{"compound": "α-cristobalite SiO2(101) with 4.9 single silanols per nm²", "system": "Si atom (in a molecule with no bond to the surface; bonded to N and 3 C) of intact adsorbed SiMe3(NEt2), coverage 0.61 per nm²", "method": "HSE06 ΔSCF on r2SCAN+rVV10 geometries", "remark": "not checked against measurements", "core-level Si 2p3/2 binding-energy shift (relative to Si bonded to N and 3 C in gaseous SiMe3(NEt2)) [eV]": 0.18}